| Formula | Space group | Case | Functional | Remark | Result | measured |
|---|---|---|---|---|---|---|
| VPt3Se8 | P-3m1 | sheet, 1 layer | PW91 | - | magnetization M 0.08 Bohr magnetons per atom | - |
| trigonal Sn2Si3C4Ge | P3m1, trigonal | neutral Si-site vacancy (V_Si) (next to 4 C), 40-site supercell, all Δμ = 0 relative to the elemental phases | PET-MAD-S 1.6 (machine-learned potential) | - | energy of formation 5.50 eV | - |
| monoclinic Sc2In3AlN6 | C2/m, monoclinic | (010) surface plane, d_slab = 14.4 Å | HSE06 | - | computed direct gap Eg,dir 1.238 eV | - |
| FeNiSi | Cmcm | - | PBEsol | not the ground state | formation energy from the elements -0.36 eV per atom | - |
| monoclinic ordered Zr0.5Ti0.5O2 | C2/m, monoclinic | (100) surface plane, d_slab = 15.2 Å | PBEsol+U | doubtful: it includes the strain energy of another functional's geometry | specific surface energy 1.20 J m⁻² | - |
| cubic ordered InAs0.25Sb0.75 | P-43m, cubic | - | PET-OMAD-S+D3(BJ) (machine-learned potential) | - | atomic volume 31.8 Å³/atom | - |
| In2AlPAs2 | Cm | (010) surface, 6.3 Å film | LDA | doubtful: it includes the strain energy of another functional's geometry | specific surface energy 0.80 J m⁻² | - |
| HfO2 | Pca21 | - | r²SCAN | - | computed VBM–CBM gap 4.86 eV | HfO2 (phase not stated): band gap = 5.9 eV |
| monoclinic ordered Ge0.5Sn0.5O2 | P2_1/c, monoclinic | (001) surface plane, d_slab = 7.7 Å | r2SCAN+D3(BJ)-ATM | doubtful: it includes the strain energy of another functional's geometry | specific surface energy 1.75 J m⁻² | - |
| 3C-SiC | F-43m | (110) surface, 20.0 Å film, hydrogen-capped | LAK | doubtful: it includes the strain energy of another functional's geometry | E_surf with the bulk solid and H2 molecules as reference states -0.257 J m⁻² | - |
| orthorhombic platinum silicide | Pnma, orthorhombic | - | LDA (VWN) | - | N(E) within ~0.2 eV of EF 0.245 states/eV per atom | - |
| tetragonal Rb5H4Cl | I4/mmm, tetragonal | (001) surface plane, d_slab = 6.2 Å | HSE06@PBE | - | ionization potential (IP) 4.33 eV | - |
| monoclinic Co2CuAuIn3Al3 | Pm, monoclinic | - | LDA | doubtful: it includes the strain energy of another functional's geometry | excess enthalpy over a mechanical mixture of Pm Co2Au2In3Al3 and Pm Co2Cu2In3Al3 27.15 meV atom⁻¹ | - |
| orthorhombic NaOH (sodium hydroxide) | Pbcm, orthorhombic | neutral O-site vacancy (V_O), 24-site supercell, all Δμ = 0 relative to the elemental phases | PBEsol | - | energy of formation 3.82 eV | - |
| orthorhombic Nb2CuAl | Pmmm, orthorhombic | Ga atom occupying an Al lattice site (Ga_Al), 25% Ga doping, -0.5% biaxial strain in the (001) plane ({100} in the parent tetragonal cell) | PBEsol | - | N(E) within ~0.4 eV of EF 0.641 states/eV per atom | - |
| δ-titanium dihydride | - | (111) surface plane, d_slab = 23.0 Å | PBE | - | N(E) within ~0.2 eV of EF 0.654 states/eV per atom | - |